r2SCAN predicts that V_O + 2 Cl near the a-SiO2/a-InGaZnO4 interface (depth in a-InGaZnO4 = 0.8 Å, relative to interface 1) (remark: one site in one model; includes a wider rearrangement of the stack; its depth differs with its charge; the same calculation in HSE06 missed its lab check) has a (+2/0) charge transition level above the a-InGaZnO4 VBM of 0.24 eV.